Simulation summary

amorphous ZrO2 on an amorphous Al2O3 substrate, O vacancy (charge +2; 0.9 Å into the amorphous Al2O3 from the interface; nearest its centre are O at 1.7 Å, Zr at 2.5 Å and O at 2.7 Å) in a stack
functional: PBEsol on HSE06 geometries
remark: atoms' shifts narrowly missed their lab check; one small model of the interface; includes a wider rearrangement of the stack; atoms move off their sites
defect-induced Al 2p BE shift in the initial-state approximation (one atom, 3.4 Å from the defect center): 0.38 eV
initial-state O 1s core-level shift (CLS) in binding energy due to the defect for a single atom at 3.4 Å from its centre (lower in value of 2 inequivalent sites there): 0.56 eV
initial-state ΔBE(O 1s) due to the defect (single atom, higher ΔBE of 2 site types 3.4 Å from defect center): 0.91 eV
defect-induced Zr 3d BE shift in the initial-state approximation (one atom, 3.5 Å from the defect center): 0.56 eV
defect-induced O 1s BE shift in the initial-state approximation (one atom, 3.6 Å from the defect center): 0.42 eV

amorphous Al2O3 on an amorphous In3GaZn2O8 substrate, O vacancy with added F (charge +1; 5.1 Å into the amorphous Al2O3 from the interface; nearest its centre are F at 0.0 Å, Al at 1.8 Å and Al at 2.0 Å) in a stack
functional: PBEsol on HSE06 geometries
remark: atoms' shifts narrowly missed their lab check; one small model of the interface
defect-induced Al 2p BE shift in the initial-state approximation (one atom, 1.8 Å from the defect center): 0.72 eV
defect-induced Al 2p BE shift in the initial-state approximation (one atom, 2.0 Å from the defect center): 0.42 eV
defect-induced Al 2p BE shift in the initial-state approximation (one atom, 2.5 Å from the defect center): 0.60 eV
defect-induced O 1s BE shift in the initial-state approximation (one atom, 2.5 Å from the defect center): 0.62 eV
defect-induced Al 2p BE shift in the initial-state approximation (one atom, 2.6 Å from the defect center): 0.46 eV
initial-state O 1s core-level shift (CLS) in binding energy due to the defect for a single atom at 2.6 Å from its centre (lower in value of 2 inequivalent sites there): 0.25 eV

sandwich of non-crystalline Al2O3 between TaN(001) slabs (oxygen content raised by 4.8 atoms per nm²), F on O's site (2.1 Å into the amorphous Al2O3 from the electrode's outer plane; nearest its centre are F at 0.0 Å, Al at 1.9 Å and Ta at 2.2 Å) in a stack
functional: PBEsol on r2SCAN geometries
remark: atoms' shifts narrowly missed their lab check; one small model of the interface; the stack has a lower, rebuilt form
defect-induced Al 2p BE shift in the initial-state approximation (one atom, 1.9 Å from the defect center): 0.31 eV
defect-induced Ta 4f BE shift in the initial-state approximation (one atom, 2.2 Å from the defect center): -0.09 eV
defect-induced Al 2p BE shift in the initial-state approximation (one atom, 2.3 Å from the defect center): 0.24 eV
initial-state O 1s core-level shift (CLS) in binding energy due to the defect for a single atom at 2.6 Å from its centre (lower in value of 2 inequivalent sites there): 0.12 eV
initial-state ΔBE(O 1s) due to the defect (single atom, higher ΔBE of 2 site types 2.6 Å from defect center): 0.22 eV
initial-state O 1s core-level shift (CLS) in binding energy due to the defect for a single atom at 2.8 Å from its centre (lower in value of 2 inequivalent sites there): -0.15 eV

amorphous Al2O3 on amorphous SiO2, O vacancy (charge +2; 2.6 Å into the amorphous Al2O3 from the interface; nearest its centre are O at 1.9 Å, Al at 2.0 Å and O at 2.3 Å) in a stack
functional: PBEsol on HSE06 geometries
remark: atoms' shifts narrowly missed their lab check; one small model of the interface
defect-induced Al 2p BE shift in the initial-state approximation (one atom, 2.9 Å from the defect center): 1.46 eV
initial-state O 1s core-level shift (CLS) in binding energy due to the defect for a single atom at 3.0 Å from its centre (lower in value of 2 inequivalent sites there): 0.66 eV
initial-state ΔBE(O 1s) due to the defect (single atom, higher ΔBE of 2 site types 3.0 Å from defect center): 1.23 eV
defect-induced Al 2p BE shift in the initial-state approximation (one atom, 3.0 Å from the defect center): 1.25 eV
defect-induced O 1s BE shift in the initial-state approximation (one atom, 3.1 Å from the defect center): 1.13 eV
initial-state O 1s core-level shift (CLS) in binding energy due to the defect for a single atom at 3.2 Å from its centre (lower in value of 2 inequivalent sites there): 1.18 eV